DFT results

tetragonal ZrO2:La,W (P42/nmc, 12.5% La and 6.25% W relative to all cations), fully relaxed Zr26La4W2O64 supercell, one special quasi-random structure / r2SCAN+rVV10 (remark: the tetragonal cell is distorted, and is tetragonal only on average; the cell is held, and may deform if free) / effective frequency of the polar lattice vibrations: 199 1/cm